Compound; Symmetry; Functional; Result
orthorhombic LiTiO(PO4); Pnma; DFT (r2SCAN); "average on-site force constant of Li 47 N/m; average on-site force constant of Ti 447 N/m; average on-site force constant of P 992 N/m; average on-site force constant of O 329 N/m"
kotulskite (PdTe); P63/mmc; DFT (r2SCAN); "average on-site force constant of Pd 71 N/m; average on-site force constant of Te 83 N/m"
hexagonal KCd(CO3)F; P-6c2; DFT (r2SCAN); "average on-site force constant of K 37 N/m; average on-site force constant of Cd 156 N/m; average on-site force constant of C 894 N/m; average on-site force constant of O 389 N/m; average on-site force constant of F 67 N/m"
Zr2Si; I4/mcm; DFT (r2SCAN); "average on-site force constant of Zr 165 N/m; average on-site force constant of Si 152 N/m"
CaMnO2; Pmmn; r²SCAN+U; "average on-site force constant of Ca 170 N/m; average on-site force constant of Mn 109 N/m; average on-site force constant of O 125 N/m"
tetragonal Zr2Pt2GaBi; I-42d; DFT (r2SCAN); "average on-site force constant of Zr 185 N/m; average on-site force constant of Pt 177 N/m; average on-site force constant of Ga 104 N/m; average on-site force constant of Bi 172 N/m"
monoclinic Cu2MgSiSeS3; Cm; DFT (r2SCAN); "average on-site force constant of Cu 63 N/m; average on-site force constant of Mg 97 N/m; average on-site force constant of Si 270 N/m; average on-site force constant of Se 154 N/m; average on-site force constant of S 167 N/m"
ScAlO3; P21/m; DFT (r2SCAN); "average on-site force constant of Sc 279 N/m; average on-site force constant of Al 382 N/m; average on-site force constant of O 253 N/m"
rhombohedral Ca4NiO6; R-3c; r²SCAN+U; "average on-site force constant of Ca 145 N/m; average on-site force constant of Ni 515 N/m; average on-site force constant of O 168 N/m"
cubic TiFeRuSn; F-43m; DFT (r2SCAN); "average on-site force constant of Ti 157 N/m; average on-site force constant of Fe 154 N/m; average on-site force constant of Ru 228 N/m; average on-site force constant of Sn 230 N/m"
hexagonal SrCoOSe; P63mc; DFT (r2SCAN); "average on-site force constant of Sr 108 N/m; average on-site force constant of Co 159 N/m; average on-site force constant of O 152 N/m; average on-site force constant of Se 113 N/m"
hexagonal MoN; P63/mmc; DFT (r2SCAN); "average on-site force constant of Mo 318 N/m; average on-site force constant of N 222 N/m"